Calculated properties

compound; space group; case; theory; remark; result
TaW6; Fmmm; -; DFT-PBEsol; without LO-TO splitting; highest-frequency Γ mode without LO–TO splitting 218 cm-1
In6PN5(10-10) surface; P31m; slab thickness = 5.5 Å; DFT-HSE06; -; calculated direct band gap 1.526 eV
NbC; I4/mmm; N substituting for C, under +1.6% of biaxial strain in the (001) plane, 1 in 16; DFT-PBEsol; -; "cell length a 3.196 Å; lattice parameter c 4.424 Å; ⟨d⟩ from the doped site to its 6 NNs 2.305 Å; relative change in mean atomic volume -0.008 %"
chromium(III) tantalate (CrTaO4); Cmmm; -; DFT-PBE; -; "density of states N(E) averaged over approximately EF ± 0.2 eV 0.061 states/eV per atom; spin polarization around the Fermi energy 99.69 %; maximum local spin moment 3.009 μB"
ordered Ge0.25Si0.75; R-3; v_Ge[0], supercell of 32 atoms; DFT-PBE; -; "mean outward displacement of first-shell atoms from the defect site -0.402 Å; maximum change in position of a host atom 1.197 Å"
Cs4Sn3PbF12; Im-3m; -; DFT-PBEsol; -; hole effective mass mh* harmonically averaged over directions 0.226 m0
PbCdSSe; R3m; -; DFT-PBE; without LO-TO splitting; highest-frequency Γ mode without LO–TO splitting 192 cm-1
ordered AgTa0.5Nb0.5O3(11-20) surface; R-3; slab thickness = 8.2 Å; DFT-PBEsol; -; surface energy σ 1.01 J/m^2
Ti2N2O(010) surface; Cmc2_1; slab thickness = 12.1 Å; DFT-PBE; -; CBM depth below vacuum 2.76 eV
defect chalcopyrite cadmium selenogallate; -; v_Cd[0], biaxial ε∥ = +3% on (001), 35 atoms/cell; DFT (LDA); -; "total magnetic moment per cell 0.029 μB; maximum local spin moment 0.005 μB"
SrNbRu2Si2; P4mm; Zr_Nb, substitution level 1/4; DFT-PBE; -; density of states N(E) averaged over approximately EF ± 0.4 eV 0.762 states/eV per atom
Ti3CN2(10-10) surface; P-3m1; slab thickness = 5.2 Å; DFT-PBEsol; -; density of states N(E) averaged over approximately EF ± 0.2 eV 0.508 states/eV per atom
Mg3Zn2O5; I4/mmm; -; r2SCAN+D3(BJ)-ATM; -; volume 9.4 Å3/atom
rutile-type iridium(IV) oxide(001) surface; -; slab thickness = 4.8 Å; DFT-PBE; -; "nearest-neighbor distance averaged over all atoms 1.913 Å; z_max − z_min of the slab's atomic positions 3.106 Å; minimum interatomic distance 1.885 Å"
L12 Fe3Ga(111) surface; -; slab thickness = 4.2 Å; r2SCAN+rVV10; -; net magnetic moment μ 1.98 μB/atom
β-gallium monosulfide; P6_3/mmc; 2D form, 3-layer-thick film; PBE+D3(BJ); -; CBM depth below vacuum 3.91 eV
ZrTa4C5; C2/m; v_C[0] (next to 5 Ta and 1 Zr), supercell of 30 atoms; DFT-r2SCAN; -; density of states N(E) averaged over approximately EF ± 0.4 eV 0.296 states/eV per atom
ordered GaTe0.5Se0.5; P6_3mc; 2D form, 2-layer-thick film; PET-MAD-S 1.6+D3(BJ) (machine-learned potential); -; cleavage energy Ecl 0.31 J/m^2
ReMoO6; P4mm; Ta_Mo, substitution level 1/4; DFT-PBEsol; doubtful: it includes the strain energy of another functional's geometry; energy of substitution -2.03 eV
HfWO5; Pmma; Hf_W[0], relative to the pure elements, supercell of 28 atoms; DFT-PBEsol; doubtful; formation energy E_f -0.43 eV
Al4Ga2As3I3; Cm; -; rVV10; doubtful: the cell and its end members may not have kept one structure; energy of mixing ΔE_mix (reference states: Ga2AsI and Al2AsI, both in space group Cm) 17.04 meV per atom
Ba2Sr4PbSnO2; P-4m2; -; SevenNet-0+D3(BJ) (machine-learned potential); -; "vt (polycrystal) 1.923 km/s; ΘD (elastic) 207.7 K"
GeSi3C3Sn; P3m1; neutral C vacancy (next to 3 Si and 1 Sn), 32-atom cell, from the pure elements; DFT-r2SCAN; doubtful: it includes the strain energy of another functional's geometry; formation energy E_f 1.66 eV
zinc germanium dinitride (ZnGeN2); P2_1/c; (010) face, slab thickness = 9.6 Å; RPBE; doubtful: it includes the strain energy of another functional's geometry; surface energy σ 1.23 J/m^2